DFT results

HgMg2S4Zn (space group I-42m) | r²SCAN | splitting of the top two valence bands: 0.00 eV
Ag6MgS4 (space group P42/nmc) | r²SCAN | splitting of the top two valence bands: 0.15 eV
Li3O8PdSc3 (space group R-3m) | r²SCAN | splitting of the top two valence bands: 0.01 eV
Br5NbRb2S (space group I4mm) | r2SCAN+rVV10 | splitting of the top two valence bands: 0.00 eV
C2H8NO2P (space group P21/c) | r2SCAN+rVV10 | splitting of the top two valence bands: 0.01 eV
C8H16N2NiS2 (space group C2/c) | r2SCAN+rVV10 | splitting of the top two valence bands: 0.00 eV
Ac3O4At (space group P4/mmm) | r²SCAN | splitting of the top two valence bands: 0.00 eV
AsBr2Ca4Sb (space group P2/m) | r2SCAN+rVV10 | splitting of the top two valence bands: 0.14 eV
C4H9Br2NO2 (space group P212121) | r2SCAN+rVV10 | splitting of the top two valence bands: 0.00 eV
Ac2H2SeTe (space group P-3m1) | r²SCAN | splitting of the top two valence bands: 0.00 eV
C14H12CdO8S (space group P2/c) | r2SCAN+rVV10 | splitting of the top two valence bands: 0.00 eV
C3H3O3N3 (space group C2/c) | r2SCAN+rVV10 | splitting of the top two valence bands: 0.00 eV
O3Pb2 (space group R-3) | r²SCAN | splitting of the top two valence bands: 0.45 eV
BaCN2 (space group Pnma) | r²SCAN | splitting of the top two valence bands: 0.00 eV
S (space group C2) | r2SCAN+rVV10 | splitting of the top two valence bands: 0.00 eV
I7STa3 (space group P3m1) | r2SCAN+rVV10 | splitting of the top two valence bands: 0.00 eV
Sr2Ca(PO4)2 (space group R-3m) | r²SCAN | splitting of the top two valence bands: 0.00 eV
RbCd2Cl5 (space group Cmcm) | r2SCAN+rVV10 | splitting of the top two valence bands: 0.24 eV
BiC2CsO6 (space group C2/c) | r²SCAN | splitting of the top two valence bands: 0.00 eV
Sr2MgBi2 (space group Cmc21) | r2SCAN+rVV10 | splitting of the top two valence bands: 0.01 eV
C14H20O3 (space group P-1) | r2SCAN+rVV10 | splitting of the top two valence bands: 0.03 eV
AsClO (space group C2) | r2SCAN+rVV10 | splitting of the top two valence bands: 0.64 eV
Br2ClFr3 (space group P-3m1) | r2SCAN+rVV10 | splitting of the top two valence bands: 0.00 eV
BeCl6Zn2 (space group C2/c) | r2SCAN+rVV10 | splitting of the top two valence bands: 0.00 eV
BaCl8H2Zr (space group P-1) | r2SCAN+rVV10 | splitting of the top two valence bands: 0.07 eV
NaO12P4Sm (space group P21/c) | r²SCAN | splitting of the top two valence bands: 0.00 eV
skutterudite Co2Ge3S3 | r²SCAN | splitting of the top two valence bands: 0.68 eV
Ge2O7ScTm (space group C2) | r²SCAN | splitting of the top two valence bands: 0.06 eV
C10H24AlNO (space group P-1) | r2SCAN+rVV10 | splitting of the top two valence bands: 0.11 eV
B2Mg4O25S6 (space group P-3) | r²SCAN | splitting of the top two valence bands: 0.00 eV
BaGeMg (space group P213) | r²SCAN | splitting of the top two valence bands: 0.00 eV
Na3Pm2BiSe6 (space group C2/m) | r2SCAN+rVV10 | splitting of the top two valence bands: 0.01 eV